{"compound": "β-Si3N4(0001) with 6.0 OH and 6.0 NH per nm²", "system": "ordered monolayer of the silanetriol C12H25F3O3Si (O-H* + R-Si(OH)3 → O-Si(OH)2R* + H2O, R = 12,12,12-trifluorododecyl), 2 molecules per nm², 1 per cell", "method": "BEEF-vdW on rev-vdW-DF2 geometries", "remark": "this kind of calculation missed its lab check; such changes were mostly too negative; the silanes aren't cross-linked", "change in work function on coating (the step in the vacuum level, with no band bending) [eV]": -0.27}
{"compound": "pristine (110) face of RuO2", "system": "ordered monolayer of the phosphonic acid C4H11O3P (R-PO(OH)2 → RPO3H* + H*, R = butyl, H* on a surface anion), 2.55 × 10¹⁴ molecules/cm², 1 per cell", "method": "BEEF-vdW on rev-vdW-DF2 geometries", "remark": "this kind of calculation missed its lab check; r2SCAN+rVV10's magnetism here may be an artefact; such changes were mostly too negative; without spin, though the layer may be magnetic", "change in work function on coating [eV]": -0.65}
{"compound": "bare rutile TiO2(110)", "system": "ordered monolayer of the carboxylic acid C12H24O3 (R-COOH → RCOO* + H*, R = 11-hydroxyundecyl, H* on a surface anion), 3.49 molecules per nm², 2 per cell", "method": "optB88-vdW on rev-vdW-DF2 geometries", "remark": "this kind of calculation missed its lab check; sensitive to the slab's thickness; such changes were mostly too negative", "change in work function on coating (the step in the vacuum level, with no band bending) [eV]": -1.01}
{"compound": "clean monoclinic ZrO2(001)", "system": "ordered monolayer of the amine C8H19N (R-NH2 → RNH2*, R = octyl), 2.48 × 10¹⁴ molecules/cm², 2 per cell", "method": "r²SCAN+rVV10 on rev-vdW-DF2 geometries", "remark": "this kind of calculation missed its lab check; such changes were mostly too negative; the surface may rebuild to a lower form; includes a rearrangement of the surface", "change in work function on coating (the step in the vacuum level, with no band bending) [eV]": -1.60}
{"compound": "clean Cu(100)", "system": "ordered monolayer of the phosphonic acid C12H24F3O3P (R-PO(OH)2 → RPO3H* + ½ H2, R = 12,12,12-trifluorododecyl), 3.16 × 10¹⁴ molecules/cm², 1 per cell", "method": "rev-vdW-DF2", "remark": "this kind of calculation missed its lab check; such changes were mostly too negative", "change in work function on coating [eV]": -0.52}
{"compound": "bare Pt(111)", "system": "ordered monolayer of the carboxylic acid C12H24O2 (R-COOH → RCOO* + ½ H2, R = undecyl), 3.75 molecules per nm², 1 per cell", "method": "r²SCAN+rVV10 on rev-vdW-DF2 geometries", "remark": "this kind of calculation missed its lab check; such changes were mostly too negative", "change in work function on coating [eV]": -1.90}
{"compound": "α-quartz SiO2(10-10) with 7.6 vicinal silanols per nm²", "system": "ordered monolayer of the silanetriol C10H7F17O3Si (O-H* + R-Si(OH)3 → O-Si(OH)2R* + H2O, R = 1H,1H,2H,2H-perfluorodecyl), 3.82 × 10¹⁴ molecules/cm², 1 per cell", "method": "r²SCAN+rVV10 on rev-vdW-DF2 geometries", "remark": "this kind of calculation missed its lab check; such changes were mostly too negative; the silanes aren't cross-linked", "change in work function on coating (the step in the vacuum level, with no band bending) [eV]": 2.10}
{"compound": "bare tetragonal SrTiO3(001), SrO-ended", "system": "ordered monolayer of the amine C4H11N (R-NH2 → RNH2*, R = butyl), 4.95 molecules per nm², 3 per cell", "method": "r²SCAN+rVV10 on rev-vdW-DF2 geometries", "remark": "this kind of calculation missed its lab check; such changes were mostly too negative", "change in work function on coating (the step in the vacuum level, with no band bending) [eV]": -0.23}
{"compound": "bare Re(0001)", "system": "ordered monolayer of the phosphonic acid C8H19O3P (R-PO(OH)2 → RPO3H* + ½ H2, R = octyl), 3.81 molecules per nm², 1 per cell", "method": "rev-vdW-DF2", "remark": "this kind of calculation missed its lab check; such changes were mostly too negative", "change in work function on coating [eV]": -2.45}
{"compound": "bare rutile SnO2(110)", "system": "ordered monolayer of the thiol C7H8S (R-SH → RS* + H*, R = benzyl, H* on a surface anion), 2.33 molecules per nm², 1 per cell", "method": "r²SCAN+rVV10 on rev-vdW-DF2 geometries", "remark": "this kind of calculation missed its lab check; sensitive to the slab's thickness; such changes were mostly too negative", "change in work function on coating (the step in the vacuum level, with no band bending) [eV]": -0.92}
{"compound": "clean Rh(111)", "system": "ordered monolayer of the amine C6H7N (R-NH2 → RNH2*, R = phenyl), 3.22 × 10¹⁴ molecules/cm², 1 per cell", "method": "rev-vdW-DF2", "remark": "this kind of calculation missed its lab check; such changes were mostly too negative", "change in work function on coating [eV]": -2.15}
{"compound": "clean Au(111)", "system": "ordered monolayer of the thiol C6H5F9S (R-SH → RS* + ½ H2, R = 1H,1H,2H,2H-perfluorohexyl), 3.43 × 10¹⁴ molecules/cm², 1 per cell", "method": "r²SCAN+rVV10 on rev-vdW-DF2 geometries", "remark": "this kind of calculation missed its lab check; without the metal adatoms that real thiolates bind; such changes were mostly too negative; without the herringbone reconstruction", "change in work function on coating [eV]": 0.30}
{"compound": "hydroxylated α-Al2O3(1-102), with 4.1 terminal OH and 4.1 bridging OH per nm²", "system": "ordered monolayer of the aminosilane C14H16F17NSi (O-H* + R-SiMe2(NMe2) → O-SiMe2R* + HNMe2, R = 1H,1H,2H,2H-perfluorodecyl), 2.74 molecules per nm², 2 per cell", "method": "optB88-vdW on rev-vdW-DF2 geometries", "remark": "this kind of calculation missed its lab check; such changes were mostly too negative", "change in work function on coating (the step in the vacuum level, with no band bending) [eV]": 1.00}
{"compound": "4H-SiC (0001) bearing a single OH on each uppermost Si atom", "system": "ordered monolayer of the silanetriol C12H25F3O3Si (O-H* + R-Si(OH)3 → O-Si(OH)2R* + H2O, R = 12,12,12-trifluorododecyl), 4.88 × 10¹⁴ molecules/cm², 2 per cell", "method": "rev-vdW-DF2", "remark": "this kind of calculation missed its lab check; on the hexagonally stacked one of this polytype's two terraces; such changes were mostly too negative; the silanes aren't cross-linked; the uncoated slab has two close forms, which differ in work function", "change in work function on coating (the step in the vacuum level, with no band bending) [eV]": 2.65}
{"compound": "clean Ir(111)", "system": "ordered monolayer of the phosphonic acid C11H25O3P (R-PO(OH)2 → RPO3H* + ½ H2, R = undecyl), 5.24 × 10¹⁴ molecules/cm², 1 per cell", "method": "rev-vdW-DF2", "remark": "this kind of calculation missed its lab check; such changes were mostly too negative", "change in work function on coating [eV]": -2.66}
{"compound": "bare Mo(110)", "system": "ordered monolayer of the phosphonic acid C7H9O3P (R-PO(OH)2 → RPO3H* + ½ H2, R = benzyl), 3.58 molecules per nm², 1 per cell", "method": "rev-vdW-DF2", "remark": "this kind of calculation missed its lab check; such changes were mostly too negative", "change in work function on coating [eV]": -2.19}
{"compound": "bare Co(0001)", "system": "ordered monolayer of the alcohol C12H26O (R-OH → RO* + ½ H2, R = dodecyl), 4.76 molecules per nm², 1 per cell", "method": "rev-vdW-DF2", "remark": "this kind of calculation missed its lab check; such changes were mostly too negative", "change in work function on coating [eV]": -2.12}
{"compound": "Si(111), with one H on each top Si atom", "system": "ordered monolayer of the alkene C8H3F5 (Si-H* + R-CH=CH2 → Si-CH2CH2R*, R = pentafluorophenyl), 2.61 molecules per nm², 1 per cell", "method": "rev-vdW-DF2", "remark": "this kind of calculation missed its lab check; such changes were mostly too negative", "change in work function on coating (the step in the vacuum level, with no band bending) [eV]": 0.86}
{"compound": "clean Nb(110)", "system": "ordered monolayer of the phosphonic acid C8H19O3P (R-PO(OH)2 → RPO3H* + ½ H2, R = octyl), 5.21 × 10¹⁴ molecules/cm², 2 per cell", "method": "optB88-vdW on rev-vdW-DF2 geometries", "remark": "this kind of calculation missed its lab check; such changes were mostly too negative; noisy by about 0.05 eV", "change in work function on coating [eV]": -2.49}
{"compound": "bare WC(0001), ending in W", "system": "ordered monolayer of the phosphonic acid C18H39O3P (R-PO(OH)2 → RPO3H* + ½ H2, R = octadecyl), 4.55 × 10¹⁴ molecules/cm², 1 per cell", "method": "BEEF-vdW on rev-vdW-DF2 geometries", "remark": "this kind of calculation missed its lab check; such changes were mostly too negative", "change in work function on coating [eV]": -2.79}
{"compound": "clean Ag(111)", "system": "ordered monolayer of the amine C8H19N (R-NH2 → RNH2*, R = octyl), 5.56 × 10¹⁴ molecules/cm², 2 per cell", "method": "r²SCAN+rVV10 on rev-vdW-DF2 geometries", "remark": "this kind of calculation missed its lab check; such changes were mostly too negative; not every molecule is bonded to the surface", "change in work function on coating [eV]": -1.78}
{"compound": "pristine (10-10) face of AlN", "system": "ordered monolayer of the carboxylic acid C9H18O2 (R-COOH → RCOO* + H*, R = octyl, H* on a surface anion), 4.32 × 10¹⁴ molecules/cm², 2 per cell", "method": "BEEF-vdW on rev-vdW-DF2 geometries", "remark": "this kind of calculation missed its lab check; such changes were mostly too negative", "change in work function on coating (the step in the vacuum level, with no band bending) [eV]": -0.40}
{"compound": "clean rutile GeO2 (110) surface", "system": "ordered monolayer of the thiol C8H18S (R-SH → RS* + H*, R = octyl, H* on a surface anion), 2.8 × 10¹⁴ molecules/cm², 1 per cell", "method": "optB88-vdW on rev-vdW-DF2 geometries", "remark": "this kind of calculation missed its lab check; sensitive to the slab's thickness; such changes were mostly too negative", "change in work function on coating (the step in the vacuum level, with no band bending) [eV]": -1.78}
{"compound": "bare Ni(111)", "system": "ordered monolayer of the amine C12H27N (R-NH2 → RNH2*, R = dodecyl), 4.81 molecules per nm², 1 per cell", "method": "BEEF-vdW on rev-vdW-DF2 geometries", "remark": "this kind of calculation missed its lab check; such changes were mostly too negative", "change in work function on coating [eV]": -3.07}
{"compound": "pristine (110) face of NiAl", "system": "ordered monolayer of the phosphonic acid C6H2F5O3P (R-PO(OH)2 → RPO3H* + ½ H2, R = pentafluorophenyl), 3.46 × 10¹⁴ molecules/cm², 2 per cell", "method": "BEEF-vdW on rev-vdW-DF2 geometries", "remark": "this kind of calculation missed its lab check; such changes were mostly too negative", "change in work function on coating [eV]": -0.28}
{"compound": "clean Al(111)", "system": "ordered monolayer of the phosphonic acid C8H19O3P (R-PO(OH)2 → RPO3* + H2, R = octyl), 3.63 × 10¹⁴ molecules/cm², 1 per cell", "method": "r²SCAN+rVV10 on rev-vdW-DF2 geometries", "remark": "this kind of calculation missed its lab check; such changes were mostly too negative; a thicker slab binds a little more weakly", "change in work function on coating [eV]": -1.24}
{"compound": "bare β-Mo2N(001)", "system": "ordered monolayer of the carboxylic acid C7H6O2 (R-COOH → RCOO* + ½ H2, R = phenyl), 3.69 × 10¹⁴ molecules/cm², 2 per cell", "method": "rev-vdW-DF2", "remark": "this kind of calculation missed its lab check; r2SCAN+rVV10's magnetism here may be an artefact; such changes were mostly too negative", "change in work function on coating [eV]": -1.01}
{"compound": "pristine (100) face of ZrN", "system": "ordered monolayer of the phosphonic acid C4H11O3P (R-PO(OH)2 → RPO3H* + ½ H2, R = butyl), 4.77 × 10¹⁴ molecules/cm², 1 per cell", "method": "rev-vdW-DF2", "remark": "this kind of calculation missed its lab check; such changes were mostly too negative", "change in work function on coating [eV]": 0.18}
{"compound": "bare wurtzite ZnO(10-10)", "system": "ordered monolayer of the thiol C6HF5S (R-SH → RS* + H*, R = pentafluorophenyl, H* on a surface anion), 3.98 × 10¹⁴ molecules/cm², 2 per cell", "method": "optB88-vdW on rev-vdW-DF2 geometries", "remark": "this kind of calculation missed its lab check; such changes were mostly too negative", "change in work function on coating (the step in the vacuum level, with no band bending) [eV]": 0.89}
{"compound": "clean Ta(110)", "system": "ordered monolayer of the alkyne C12H5F17 (R-C≡CH → RCC* + ½ H2, R = 1H,1H,2H,2H-perfluorodecyl), 2.61 × 10¹⁴ molecules/cm², 1 per cell", "method": "BEEF-vdW on rev-vdW-DF2 geometries", "remark": "this kind of calculation missed its lab check; such changes were mostly too negative", "change in work function on coating [eV]": 0.01}
{"compound": "clean Ru(10-10)", "system": "ordered monolayer of the phosphonic acid C4H11O3P (R-PO(OH)2 → RPO3H* + ½ H2, R = butyl), 3.49 × 10¹⁴ molecules/cm², 2 per cell", "method": "BEEF-vdW on rev-vdW-DF2 geometries", "remark": "this kind of calculation missed its lab check; such changes were mostly too negative", "change in work function on coating [eV]": -1.20}
{"compound": "theta-TaN(0001) terminated by Ta", "system": "ordered monolayer of the carboxylic acid C7H6O2 (R-COOH → RCOO* + ½ H2, R = phenyl), 3.84 × 10¹⁴ molecules/cm², 2 per cell", "method": "optB88-vdW on rev-vdW-DF2 geometries", "remark": "this kind of calculation missed its lab check; such changes were mostly too negative; noisy by about 0.05 eV; a carboxylate has bent over, and binds through its carbon too; a ring has leant over, and binds through its carbons", "change in work function on coating [eV]": -1.67}